Formula	Space group	System	Functional	Remark	Thin-film resistivity at 295 K (5 nm thick) [μΩ cm]	Thin-film resistivity at 295 K (10 nm thick) [μΩ cm]	Thin-film resistivity at 295 K (20 nm thick) [μΩ cm]
V2GaC	P6_3/mmc, #194	(10-11) top surface, current in that plane and perpendicular to [-12-10], single crystal with fully diffuse surfaces	r2SCAN + a Boltzmann size-effect model	not checked against measurements; its bulk resistivity comes from a calculation that missed its lab check	62.0	51.6	46.2
CaF2-type nickel disilicide	-	(001) top surface, current in that plane and perpendicular to [110], single crystal with fully diffuse surfaces	r2SCAN + a Boltzmann size-effect model	not checked against measurements; its bulk resistivity comes from a calculation that missed its lab check	21.9	17.2	14.4